1. monoclinic Li5Mn4Ga5CrTe15 in Cm, temperature: 300: DFT (r2SCAN) share of the heat-carrying phonons' scattering that is by four-phonon collisions at 300 K by the Boltzmann equation in r2SCAN 16.3 %, free path beyond which half of the heat is carried at 300 K by the Boltzmann equation in r2SCAN 20.6 nm